DFT results

According to scalar-relativistic CCSD(T), a pair of neutral Na and Lu atoms in vacuum (lowest electronic state found, spin-unrestricted) (remark: unlike r2SCAN's) has a net number of unpaired spins at a separation of 0.8 Å of 2, a net number of unpaired spins at a separation of 0.9 Å of 2, a net number of unpaired spins at a separation of 1 Å of 2, a net number of unpaired spins at a separation of 1.1 Å of 2, a net number of unpaired spins at a separation of 1.2 Å of 2 and a net number of unpaired spins at a separation of 1.3 Å of 2. At the harmonic transition-state theory on rev-vdW-DF2 level, the decomposition of surface-bound Mo(C2H5)Br3 to surface-bound Mo(C2H4)Br3 and hydrogen adatom on Mo(110) (remark: this method missed its lab check on barriers) shows a log10 of the rate constant of the forward reaction in s⁻¹ at 200 °C of 7.9, a log10 of the rate constant of the forward reaction in s⁻¹ at 300 °C of 8.8, a log10 of the rate constant of the forward reaction in s⁻¹ at 400 °C of 9.4 and a common logarithm of the rate constant of the back reaction in s⁻¹ per site, at 300 °C and unit coverages of 0.6. According to ωB97M-V//r²SCAN+rVV10, the reaction SiHSiH3(g) + H* → SiH2(SiH3)* (insertion in a surface bond) at a surface Si atom on H-terminated Si(111) (1.15 nm² cell) (remark: not checked against measurements; a structure isn't fully relaxed) has a reaction energy relative to the separated reactants of -2.80 eV. At the ωB97M-V//ωB97X-D3(BJ) level, the unimolecular decomposition of the isolated FeI(CO)3 cation to FeI(CO)2 + CO⁺ (remark: not checked against measurements; far from the other functionals; a ground state's spin is unsure) shows a dissociation energy at 0 K of 7.28 eV. At the rev-vdW-DF2//r²SCAN+rVV10 level, the reaction Cl(g) → Cl(surface) on Cl-covered Pt(111) at a coverage of 7.5 Cl atoms/nm², starting from the clean surface (0.80 nm² cell) (remark: r2SCAN+rVV10 missed its lab check; r2SCAN+rVV10's magnetism here may be an artefact) shows a mean energy change of the reaction on going from zero to this coverage of -2.70 eV. According to ωB97M-V//ωB97X-D3(BJ), the gas-phase dissociative ionization e⁻ + Al(iBu)3 → Al(iBu)2 + iBu⁺ (rearranged) + 2 e⁻ (remark: not checked against measurements) has a reaction threshold energy from thermochemistry at 0 K of 9.88 eV. At the PBE0-D3(BJ)//ωB97X-D3(BJ) level, the pre-reaction complex of the gas-phase ligand exchange InF3 + SiH3N(CH3)2 → In(N(CH3)2)F2 + SiH3F (singlet) (remark: not checked against measurements) shows a relative enthalpy ΔH at 298 K (isolated reactants taken as zero) of -132.9 kJ mol⁻¹. According to r2SCAN meta-GGA, an additional F atom in a-Ti35Al15N50 (mean over cells, without zero-point energy) (remark: not checked against measurements; the glass itself settled at a saddle, which makes this unsure; for H in metallic glasses such barriers are mostly above the measured ones; a learned potential made the glass) has a permeation activation energy E_P per atom with respect to F2 gas of -2.32 eV. According to r2SCAN meta-GGA, the Al-doped Σ5 (001) twist grain boundary of fcc Ir (substituting for Ir, 1.35 solute atoms per nm²) has a minimum Al-Ir distance of 2.47 Å, a net atomic charge of the Al solute from Bader analysis of 2.25 e and an expansion normal to the boundary relative to the clean boundary of -0.02 Å. According to r²SCAN with half a core hole, an O atom (neighbours Zn at 1.94 Å (which has 3 O), Zn at 2.06 Å (3 O), In at 2.20 Å (5 O), In at 2.21 Å (5 O); 2.78 Å from the defect) at an O vacancy (charge +2; the missing O was bonded to 1 In and 3 Zn; nearest metals In at 2.0 Å, Zn at 2.0 Å, Zn at 2.3 Å, Zn at 3.1 Å and Zn at 3.2 Å) in InGaZnO4 in a low-density amorphous state at 4.75 g/cm³ (1 eV broadening, energy scale calibrated to ZnO's measured peak) (remark: such values missed their lab check; a learned potential made the glass) has an O K-edge onset energy (σ = 0.25 Mb) of 531.72 eV, an O K-edge XAS intensity-weighted average energy (IWAE, 528–548 eV) of 538.48 eV, an O K-edge XANES peak energy (peak 1 of 3) of 534.2 eV, an O K-edge absorption peak energy (2nd of 3 peaks) of 536.0 eV and a position of the 3rd of 3 oxygen K-edge X-ray absorption peaks of 543.9 eV. According to DFT-LDA, wurtzite AlN with Y on 8.33% of the cation sites ((0001) film at -2% biaxial strain, one quasi-random Al44Y4N48 cell) (remark: the same calculation in r2SCAN+rVV10 missed its lab check) has a high-frequency relative permittivity ε_∞ perpendicular to c of 4.74 and an ε_zz^∞ (z ∥ c) of 4.96. According to ωB97M-V//ωB97X-D3(BJ), the gas-phase dissociative ionization e⁻ + In(MeCp)Me → In(MeCp) + CH3⁺ + 2 e⁻ (remark: not checked against measurements) has a reaction threshold energy from thermochemistry at 0 K of 9.99 eV.